Calculated properties

AM05 predicts that CsYCdSe₃ [#63] (+2% (010) biaxial strain, out-of-plane dimension fixed) has a strain energy per atom of 5.859 meV/atom and an average of the two in-plane principal stresses (tension taken as positive) of 1.412 GPa.
SevenNet-l3i5 (machine-learned potential) gives ordered Cd₀.₂₅Zn₀.₇₅O [#8] (+2.25% (001) biaxial strain, out-of-plane dimension fixed) a strain energy per atom of 10.62 meV/atom and an average of the two in-plane principal stresses (tension taken as positive) of 5.383 GPa.
PET-MAD-S 1.6 (machine-learned potential) predicts that PtPdSi4 [R-3m] (+1.5% shear strain between [1-100] and [0001]) has a strain energy per atom of 0.144 meV/atom and a shear stress τ of 0.234 GPa.
DFT-LDA gives AgCuCl2 [P3m1] (+3.6% biaxial strain in the (0001) plane, other dimensions held) a strain energy per atom of 14.28 meV/atom and an average of the two in-plane principal stresses (tension taken as positive) of 3.124 GPa.